Calculated properties

With r2SCAN + harmonic transition-state theory, we obtain for diffusion of interstitial P in titanium nitride (TiN) (space group Fm-3m, No. 225) (at rest P takes a site of N and pushes that atom out, under 1 bar of P2, as if the solution stayed dilute and no compound formed) (remark: not checked against measurements; the small cell strains the interstitial, raising its energy; the small cell strains the saddle, raising its energy; a lower path may have been missed) a log₁₀[Φ/(atoms m⁻¹ s⁻¹)] at 100 °C of -107.6, a log₁₀[Φ/(atoms m⁻¹ s⁻¹)] at 400 °C of -51.6 and a log₁₀[Φ/(atoms m⁻¹ s⁻¹)] at 800 °C of -25.6.

With RPBE + harmonic transition-state theory on rescaled r2SCAN geometries and vibrations, we obtain for diffusion of interstitial Cl in Nb (space group Im-3m, No. 229) (under 1 bar each of HCl and H2, as if the solution stayed dilute and no compound formed) (remark: not checked against measurements) a log₁₀[Φ/(atoms m⁻¹ s⁻¹)] at 100 °C of -27.6, a log₁₀[Φ/(atoms m⁻¹ s⁻¹)] at 400 °C of -7.7 and a log₁₀[Φ/(atoms m⁻¹ s⁻¹)] at 800 °C of 1.6.

Calculations on diffusion of interstitial O in cobalt silicide (CoSi2) (space group Fm-3m, No. 225) (under 1 bar of O2, as if the solution stayed dilute and no compound formed) with r2SCAN+rVV10 + harmonic transition-state theory on rescaled r2SCAN geometries and vibrations (remark: not checked against measurements; one saddle of the network is mostly a move of host atoms, with an assumed prefactor; one hop wasn't confirmed by a DFT saddle, so a barrier may be higher; beyond the dilute limit, so only a formal value) yield a log₁₀[Φ/(atoms m⁻¹ s⁻¹)] at 100 °C of 17.2, a log₁₀[Φ/(atoms m⁻¹ s⁻¹)] at 400 °C of 17.7 and a log₁₀[Φ/(atoms m⁻¹ s⁻¹)] at 800 °C of 18.1.

Calculations on diffusion of interstitial S in Al-Sc compound Al3Sc (space group Pm-3m, No. 221) (under 1 bar of S2, as if the solution stayed dilute and no compound formed) with r2SCAN + harmonic transition-state theory (remark: not checked against measurements) yield a log₁₀[Φ/(atoms m⁻¹ s⁻¹)] at 400 °C of 0.0.

Calculations on diffusion of interstitial F in Zr (space group P63/mmc, No. 194) (in the fastest direction, nearly isotropic, under 1 bar each of HF and H2, as if the solution stayed dilute and no compound formed) with r2SCAN+rVV10 + harmonic transition-state theory on rescaled r2SCAN geometries and vibrations (remark: not checked against measurements; beyond the dilute limit, so only a formal value) yield a log₁₀[Φ/(atoms m⁻¹ s⁻¹)] at 100 °C of 20.5, a log₁₀[Φ/(atoms m⁻¹ s⁻¹)] at 400 °C of 19.3 and a log₁₀[Φ/(atoms m⁻¹ s⁻¹)] at 800 °C of 18.9.

With RPBE + harmonic transition-state theory on rescaled r2SCAN geometries and vibrations, we obtain for S migration by the interstitial mechanism in Mo2C (space group Pbcn) (at rest S takes a site of C and pushes that atom out, in the fastest direction, along [001], under 1 bar each of H2S and H2, as if the solution stayed dilute and no compound formed) (remark: not checked against measurements; the lowest interstitial has a host atom off its site, which may take a high barrier to reach; in the undisturbed crystal it would dissolve less, bind to vacancies more strongly and perhaps move faster; one saddle of the network is mostly a move of host atoms, with an assumed prefactor; reaching this path from the most stable site may cost more) a log₁₀[Φ/(atoms m⁻¹ s⁻¹)] at 100 °C of -42.9, a log₁₀[Φ/(atoms m⁻¹ s⁻¹)] at 400 °C of -15.2 and a log₁₀[Φ/(atoms m⁻¹ s⁻¹)] at 800 °C of -2.2.

With PBEsol + harmonic transition-state theory on rescaled r2SCAN geometries and vibrations, we obtain for diffusion of interstitial S in Pt-Al compound PtAl2 (space group Fm-3m, No. 225) (at rest S takes a site of Pt and pushes that atom out, under 1 bar each of H2S and H2, as if the solution stayed dilute and no compound formed) (remark: not checked against measurements; the lowest interstitial has a host atom off its site, which may take a high barrier to reach; in the undisturbed crystal it would dissolve less, bind to vacancies much more strongly and perhaps move faster; beyond the dilute limit, so only a formal value) a log₁₀[Φ/(atoms m⁻¹ s⁻¹)] at 100 °C of -8.5, a log₁₀[Φ/(atoms m⁻¹ s⁻¹)] at 400 °C of 4.3 and a log₁₀[Φ/(atoms m⁻¹ s⁻¹)] at 800 °C of 10.3.

Calculations on diffusion of interstitial Ar in tungsten carbide (WC) (space group P-6m2, No. 187) (at rest Ar takes a site of C and pushes that atom out, in the fastest direction, nearly isotropic, under 1 bar of Ar, as if the solution stayed dilute and no compound formed) with RPBE + harmonic transition-state theory on rescaled r2SCAN geometries and vibrations (remark: not checked against measurements; the small cell strains the interstitial, raising its energy; the small cell strains the saddle, raising its energy) yield a log₁₀[Φ/(atoms m⁻¹ s⁻¹)] at 100 °C of -246.4, a log₁₀[Φ/(atoms m⁻¹ s⁻¹)] at 400 °C of -129.7 and a log₁₀[Φ/(atoms m⁻¹ s⁻¹)] at 800 °C of -75.6.

Calculations on C migration by the interstitial mechanism in V2N (space group P-31m) (on the way C takes a site of N and pushes that atom out, in the fastest direction, along [001], under 1 bar each of CH4 and H2, as if the solution stayed dilute and no compound formed) with PBEsol + harmonic transition-state theory on rescaled r2SCAN geometries and vibrations (remark: not checked against measurements; the lowest interstitial has a host atom off its site, which may take a high barrier to reach; in the undisturbed crystal it would dissolve less, bind to vacancies more strongly and perhaps move faster; one saddle of the network is mostly a move of host atoms, with an assumed prefactor; beyond the dilute limit, so only a formal value) yield a log₁₀[Φ/(atoms m⁻¹ s⁻¹)] at 400 °C of 0.5 and a log₁₀[Φ/(atoms m⁻¹ s⁻¹)] at 800 °C of 10.8.

With PBEsol + harmonic transition-state theory on rescaled r2SCAN geometries and vibrations, we obtain for diffusion of interstitial He in tungsten nitride (WN) (space group Pm-3m, No. 221) (under 1 bar of He, as if the solution stayed dilute and no compound formed) (remark: not checked against measurements; one saddle of the network is mostly a move of host atoms, with an assumed prefactor; a lower path may have been missed) a log₁₀[Φ/(atoms m⁻¹ s⁻¹)] at 100 °C of -73.8, a log₁₀[Φ/(atoms m⁻¹ s⁻¹)] at 400 °C of -33.8 and a log₁₀[Φ/(atoms m⁻¹ s⁻¹)] at 800 °C of -15.2.

Calculations on diffusion of interstitial C in nickel silicide (NiSi2) (space group Fm-3m, No. 225) (under 1 bar each of CH4 and H2, as if the solution stayed dilute and no compound formed) with r2SCAN+rVV10 + harmonic transition-state theory on rescaled r2SCAN geometries and vibrations (remark: not checked against measurements) yield a log₁₀[Φ/(atoms m⁻¹ s⁻¹)] at 100 °C of -37.5, a log₁₀[Φ/(atoms m⁻¹ s⁻¹)] at 400 °C of -8.2 and a log₁₀[Φ/(atoms m⁻¹ s⁻¹)] at 800 °C of 5.6.

Calculations on diffusion of interstitial Br in titanium aluminum nitride (TiAlN2) (space group I41/amd, No. 141) (at rest Br takes a site of N and pushes that atom out, in the fastest direction, within the (001) plane, under 1 bar of Br2, as if the solution stayed dilute and no compound formed) with PBEsol + harmonic transition-state theory on rescaled r2SCAN geometries and vibrations (remark: not checked against measurements; the small cell strains the interstitial, raising its energy; the small cell strains the saddle, raising its energy; one saddle of the network is mostly a move of host atoms, with an assumed prefactor; a lower path may have been missed) yield a log₁₀[Φ/(atoms m⁻¹ s⁻¹)] at 100 °C of -164.9, a log₁₀[Φ/(atoms m⁻¹ s⁻¹)] at 400 °C of -84.0 and a log₁₀[Φ/(atoms m⁻¹ s⁻¹)] at 800 °C of -46.5.

With RPBE + harmonic transition-state theory on rescaled r2SCAN geometries and vibrations, we obtain for diffusion of interstitial I in iridium oxide (IrO2) (space group P42/mnm, No. 136) (in the fastest direction, along [001], under 1 bar of I2, as if the solution stayed dilute and no compound formed) (remark: not checked against measurements; the small cell strains the interstitial, raising its energy; in at least one functional the barrier is too small to resolve; reaching this path from the most stable site may cost more) a log₁₀[Φ/(atoms m⁻¹ s⁻¹)] at 100 °C of -103.6, a log₁₀[Φ/(atoms m⁻¹ s⁻¹)] at 400 °C of -50.0 and a log₁₀[Φ/(atoms m⁻¹ s⁻¹)] at 800 °C of -25.1.

With r2SCAN+rVV10 + harmonic transition-state theory on rescaled r2SCAN geometries and vibrations, we obtain for diffusion of interstitial P in Mo-Al compound Mo3Al (space group Pm-3n, No. 223) (under 1 bar each of PH3 and H2, as if the solution stayed dilute and no compound formed) (remark: not checked against measurements) a log₁₀[Φ/(atoms m⁻¹ s⁻¹)] at 100 °C of -36.4, a log₁₀[Φ/(atoms m⁻¹ s⁻¹)] at 400 °C of -9.9 and a log₁₀[Φ/(atoms m⁻¹ s⁻¹)] at 800 °C of 2.5.

With r2SCAN + harmonic transition-state theory, we obtain for diffusion of interstitial N in tantalum silicide (TaSi2) (space group P6222, No. 180) (in the fastest direction, within the (001) plane, under 1 bar of N2, as if the solution stayed dilute and no compound formed) (remark: not checked against measurements; a lower path may have been missed) a log₁₀[Φ/(atoms m⁻¹ s⁻¹)] at 100 °C of -19.5, a log₁₀[Φ/(atoms m⁻¹ s⁻¹)] at 400 °C of -2.9 and a log₁₀[Φ/(atoms m⁻¹ s⁻¹)] at 800 °C of 4.8.

Calculations on diffusion of interstitial I in W (space group Pm-3n, No. 223) (under 1 bar each of HI and H2, as if the solution stayed dilute and no compound formed) with PBEsol + harmonic transition-state theory on rescaled r2SCAN geometries and vibrations (remark: not checked against measurements; the small cell strains the interstitial, raising its energy; the small cell strains the saddle, raising its energy) yield a log₁₀[Φ/(atoms m⁻¹ s⁻¹)] at 100 °C of -146.6, a log₁₀[Φ/(atoms m⁻¹ s⁻¹)] at 400 °C of -73.9 and a log₁₀[Φ/(atoms m⁻¹ s⁻¹)] at 800 °C of -40.2.

Calculations on He migration by the interstitial mechanism in OsAl (space group Pm-3m) (under 1 bar of He, as if the solution stayed dilute and no compound formed) with RPBE + harmonic transition-state theory on rescaled r2SCAN geometries and vibrations (remark: not checked against measurements) yield a log₁₀[Φ/(atoms m⁻¹ s⁻¹)] at 100 °C of -60.4, a log₁₀[Φ/(atoms m⁻¹ s⁻¹)] at 400 °C of -26.1 and a log₁₀[Φ/(atoms m⁻¹ s⁻¹)] at 800 °C of -10.2.

Calculations on diffusion of interstitial I in titanium carbide (TiC) (space group Fm-3m, No. 225) (at rest I takes a site of C and pushes that atom out, under 1 bar each of HI and H2, as if the solution stayed dilute and no compound formed) with PBEsol + harmonic transition-state theory on rescaled r2SCAN geometries and vibrations (remark: not checked against measurements; the small cell strains the interstitial, raising its energy; the small cell strains the saddle, raising its energy; a lower path may have been missed) yield a log₁₀[Φ/(atoms m⁻¹ s⁻¹)] at 100 °C of -174.5, a log₁₀[Φ/(atoms m⁻¹ s⁻¹)] at 400 °C of -89.0 and a log₁₀[Φ/(atoms m⁻¹ s⁻¹)] at 800 °C of -49.1.